Computed values

ordered BiSbSe0.5Te2.5 (space group C2/m) was studied in PET-MAD-S 1.6+D3(BJ) (machine-learned potential), where its bulk elastic modulus equals 29 GPa.
Within MACE-MPA-0 (machine-learned potential), MgScGaO4 (space group R3m) is found to have a bulk elastic modulus of 153 GPa.